DFT results

* MnPdNi4 (space group F-43m), neutral Ni-on-Pd antisite, 24-atom cell, from the pure elements: DFT (r2SCAN) (remark: doubtful) defect formation energy 0.6 eV